TaS2, sheet | DFT-r2SCAN | work function Φ: 6.07 eV
ZrMoS4, sheet | DFT (LDA) | work function Φ: 6.33 eV
ReSeTe, sheet | DFT-r2SCAN (remark: doubtful) | work function Φ: 3.52 eV
HfSTe, sheet, in-plane strain: -0.5%, biaxial | DFT-PBEsol (remark: doubtful) | work function Φ: 4.82 eV
ZrSeTe, sheet, uniaxial strain of +2% in the sheet plane, transverse to the shortest primitive vector, no Poisson relaxation | DFT (LDA) | work function Φ: 5.16 eV
HfZrSe2Te2, sheet | DFT-PBE | work function Φ: 4.94 eV
SnZrSe4, sheet | RPBE+SOC | work function Φ: 5.67 eV
VSe2, sheet | DFT-PBEsol | work function Φ: 5.04 eV
LiF2, sheet | HSEsol (remark: doubtful: this k-mesh is coarse for a metal) | work function Φ: 10.69 eV
TaMoTe4, sheet | DFT-PBEsol | work function Φ: 4.97 eV
VSn2PtS8, sheet, +0.8% biaxial strain in its plane | DFT (LDA) | work function Φ: 6.09 eV
MoSSe, sheet | DFT-HSE06 (remark: doubtful: this k-mesh is coarse for a metal) | work function Φ: 4.77 eV
VCl3, sheet, in-plane strain: +2.4%, biaxial | DFT-PBE | work function Φ: 5.92 eV
GeSc2Te4, sheet, in-plane strain: -1.2%, biaxial | rev-vdW-DF2 (remark: doubtful) | work function Φ: 5.05 eV
HfTe5, sheet | DFT (LDA) | work function Φ: 4.65 eV
WPI, sheet, +3% biaxial strain in its plane | DFT (LDA) (remark: doubtful) | work function Φ: 3.48 eV
MoReS4, sheet | DFT-PBE | work function Φ: 4.47 eV
FeCrO4, sheet, uniaxial strain of +3% in the sheet plane, transverse to the shortest primitive vector, no Poisson relaxation | DFT-PBE | work function Φ: 6.99 eV
WZrS4, sheet, at the lattice parameters of WMoS4 | MS2 | work function Φ: 6.03 eV
Ta3CrSe8, sheet | DFT-HSE06 (remark: doubtful: this k-mesh is coarse for a metal) | work function Φ: 4.78 eV
TiSnSe4, sheet | DFT-PBE | work function Φ: 5.67 eV
NbSnSe2Te2, sheet, in-plane strain: +2.4%, biaxial | DFT (LDA) (remark: doubtful) | work function Φ: 5.35 eV
C, sheet, uniaxial ΔL/L0 = +1% along the in-plane direction orthogonal to a shortest lattice vector | DFT-PBEsol | work function Φ: 4.34 eV
AgC12, sheet | DFT (LDA) | work function Φ: 4.51 eV